HSE06+D3 run on C5H5NO3S (space group P2_1/c, no. 14) finished: computed smallest direct gap = 4.357 eV
SCAN run on Li3NbS2Se2 (space group Cmm2, no. 35), ε_biax = +1.6% in the (100) plane, all other strains zero finished: computed smallest direct gap = 3.069 eV